At the r²SCAN level, Y2Hf2O7 (Cm) shows a ρ of 7.70 g/cm³ and a cohesive energy per atom of 7.55 eV atom⁻¹.

At the GGA-PBE level, monoclinic lead diiodide (PbI2) (C2/m, monoclinic) shows a ρ of 5.23 g/cm³, an energy relative to competing phases of 83 meV/atom and a cohesive energy per atom of 2.45 eV atom⁻¹. In the lab, PbI2 (2H, P-3m1) shows a density of 6.16 g/cm³. In the lab, PbI2 (P-3m1) shows a cohesive energy of 140.5 kcal/mol (298 K).

At the r²SCAN level, triclinic PbCuF6 (P-1, triclinic) shows a ρ of 5.79 g/cm³, an energy relative to competing phases of -21 meV/atom and a cohesive energy per atom of 3.49 eV atom⁻¹.

According to r2SCAN+U, Mn2ScSbO6 (R3) has a ρ of 5.32 g/cm³ and an energy relative to competing phases of 7 meV/atom.

At the r2SCAN+U level, monoclinic Sr2HfTiO6 (P21/c, monoclinic) shows a ρ of 6.45 g/cm³ and an energy relative to competing phases of 10 meV/atom.

At the r²SCAN level, trigonal PdAu3Sn6 (P3m1, trigonal) shows a ρ of 9.91 g/cm³, an energy relative to competing phases of 23 meV/atom, a cohesive energy per atom of 3.56 eV atom⁻¹ and a total density of states (TDOS) at EF of 0.37 per eV per atom.

At the GGA-PBE level, trigonal MnFe3Si2 (P-3m1, trigonal) shows a ρ of 7.16 g/cm³, an energy relative to competing phases of -14 meV/atom, a cohesive energy per atom of 5.03 eV atom⁻¹ and a total density of states (TDOS) at EF of 0.52 per eV per atom.

At the GGA-PBE level, rhombohedral ordered Sc0.5Al0.5N (R-3m, rhombohedral) shows a ρ of 4.16 g/cm³, an energy relative to competing phases of 172 meV/atom and a cohesive energy per atom of 5.99 eV atom⁻¹.

According to r2SCAN+rVV10, rhombohedral Al3RhO6 (R32, rhombohedral) has a ρ of 5.18 g/cm³ and a cohesive energy per atom of 6.13 eV atom⁻¹.

At the r²SCAN level, tetragonal CsCuCdTe2 (I-4m2, tetragonal) shows a ρ of 5.76 g/cm³, an energy relative to competing phases of 53 meV/atom and a cohesive energy per atom of 2.69 eV atom⁻¹.

According to r2SCAN+rVV10, KNaAu2O4 (Pmmm) has a ρ of 6.79 g/cm³, an energy relative to competing phases of 74 meV/atom and a cohesive energy per atom of 3.49 eV atom⁻¹.

According to r²SCAN, tetragonal U2Co2Sn (P4/mbm, tetragonal) (nonmagnetic calculation) has a ρ of 13.28 g/cm³, a cohesive energy per atom of 4.76 eV atom⁻¹ and a total density of states (TDOS) at EF of 2.17 per eV per atom.

According to r2SCAN+U, orthorhombic manganous oxide (MnO) (Amm2, orthorhombic) has a ρ of 4.48 g/cm³. In experiments on MnO (Fm-3m), the density is 5.39 g/cm³ (single crystal, 298 K).

At the r²SCAN level, KLuO2 (R-3m) shows a ρ of 6.72 g/cm³, an energy relative to competing phases of -166 meV/atom and a cohesive energy per atom of 5.73 eV atom⁻¹.

At the GGA-PBE level, orthorhombic Ho3Pt2Si3 (Cmcm, orthorhombic) shows a ρ of 10.37 g/cm³, an energy relative to competing phases of -3 meV/atom and a total density of states (TDOS) at EF of 0.29 per eV per atom.

At the r2SCAN+rVV10 level, tetragonal silver aluminum ditelluride (AgAlTe2) (I-42d, tetragonal) shows a ρ of 5.35 g/cm³, an energy relative to competing phases of -32 meV/atom and a cohesive energy per atom of 3.38 eV atom⁻¹.

At the r²SCAN level, MgPt(CN)2 (R-3m) shows a ρ of 6.21 g/cm³, an energy relative to competing phases of 251 meV/atom, a cohesive energy per atom of 5.62 eV atom⁻¹ and a total density of states (TDOS) at EF of 0.09 per eV per atom.

According to r²SCAN, hexagonal KLi2AlF6 (P6322, hexagonal) has a ρ of 2.47 g/cm³, an energy relative to competing phases of 27 meV/atom and a cohesive energy per atom of 4.74 eV atom⁻¹.

According to r2SCAN+rVV10, monoclinic Tl5ScO4 (C2/m, monoclinic) has a ρ of 8.77 g/cm³, an energy relative to competing phases of 94 meV/atom and a cohesive energy per atom of 4.13 eV atom⁻¹.

At the GGA-PBE level, VNiB (Cmcm) shows a ρ of 6.88 g/cm³, an energy relative to competing phases of 30 meV/atom, a cohesive energy per atom of 6.03 eV atom⁻¹ and a total density of states (TDOS) at EF of 0.67 per eV per atom.

According to r2SCAN+rVV10, LuCuGeSe4 (Imma) has a ρ of 6.45 g/cm³, a cohesive energy per atom of 4.17 eV atom⁻¹ and a total density of states (TDOS) at EF of 0.26 per eV per atom.

At the r²SCAN level, tetragonal V5Mn2Sn (I4/mmm, tetragonal) shows a ρ of 6.68 g/cm³, an energy relative to competing phases of 132 meV/atom, a cohesive energy per atom of 4.19 eV atom⁻¹ and a total density of states (TDOS) at EF of 0.69 per eV per atom.

At the GGA-PBE level, orthorhombic ScAgSn (Ima2, orthorhombic) shows a ρ of 6.96 g/cm³, an energy relative to competing phases of 5 meV/atom, a cohesive energy per atom of 3.74 eV atom⁻¹ and a total density of states (TDOS) at EF of 0.23 per eV per atom.

At the r²SCAN level, rhombohedral Cs3Pb4O6 (R3, rhombohedral) shows a ρ of 5.65 g/cm³, an energy relative to competing phases of 123 meV/atom, a cohesive energy per atom of 3.56 eV atom⁻¹ and a total density of states (TDOS) at EF of 0.14 per eV per atom.

At the r2SCAN+rVV10 level, SrBeI4 (P4/nbm) shows a ρ of 4.55 g/cm³, an energy relative to competing phases of 40 meV/atom and a cohesive energy per atom of 3.20 eV atom⁻¹.

At the r²SCAN level, orthorhombic LuThPt2 (Pmn21, orthorhombic) shows a ρ of 14.66 g/cm³, a cohesive energy per atom of 6.74 eV atom⁻¹ and a total density of states (TDOS) at EF of 0.733 per eV per atom.

According to r2SCAN+U, Rb4ScCr2F12 (Cm) has a ρ of 4.04 g/cm³ and an energy relative to competing phases of 20 meV/atom.

At the GGA-PBEsol level, orthorhombic TcRhGeAs (Pmc21, orthorhombic) shows a ρ of 9.68 g/cm³ and a total density of states (TDOS) at EF of 0.95 per eV per atom.

According to r²SCAN, monoclinic La2CuRuO6 (P21/m, monoclinic) has a ρ of 7.17 g/cm³, an energy relative to competing phases of 12 meV/atom and a cohesive energy per atom of 5.91 eV atom⁻¹.

According to r²SCAN, cubic Fr2GeH6 (Fm-3m, cubic) has a ρ of 5.12 g/cm³ and an energy relative to competing phases of 45 meV/atom.

According to r²SCAN, orthorhombic LiCaVO4 (Imma, orthorhombic) has a ρ of 3.06 g/cm³ and a cohesive energy per atom of 5.67 eV atom⁻¹.

At the r²SCAN level, tetragonal MnCo4Ga2Al (P4/mmm, tetragonal) shows a ρ of 8.15 g/cm³, an energy relative to competing phases of 4 meV/atom, a cohesive energy per atom of 4.22 eV atom⁻¹ and a total density of states (TDOS) at EF of 0.36 per eV per atom.